First-principles data

A F substitutional on O paired with a missing O atom in m-HfO2 (first O site 4-coordinate by Hf, mean 2.20 Å, second O site 3-coordinate by Hf, mean 2.08 Å, spin-only moments 0 μB (charge -1) and 1 μB (charge -2)) was studied in DD-r2SCAN (remark: a lower electronic state was found; the host also self-traps holes; such values missed their lab check), where its emission linewidth at 0 K for hole capture by the -2 charge state equals 0.47 eV.